Mg3Y4Ag [P4/mmm] / GGA-PBEsol / mean density of states in a window of roughly ±0.2 eV centred on E_F: 1.077 states/eV per atom
Al3Te4 [C2/m, no. 12], keeping the Sc3Te4 lattice / rMS-RPBEl / mean density of states in a window of roughly ±0.2 eV centred on E_F: 0.213 states/eV per atom
Ca6Cd2N [Fm-3m, no. 225], under biaxial strain of +0.5% in the (111) plane / BEEF-vdW / mean density of states in a window of roughly ±0.2 eV centred on E_F: 0.810 states/eV per atom / strain energy per atom: 0.249 meV atom⁻¹ / mean in-plane stress (negative in compression): 0.323 GPa
Al3MoTi2 [Cmmm, no. 65] / mBEEF / mean density of states in a window of roughly ±0.2 eV centred on E_F: 0.679 states/eV per atom